DFT results

Ti$_2$ScN$_3$ [P$\bar{3}$m1] / PBEsol / K$_0$: 270 GPa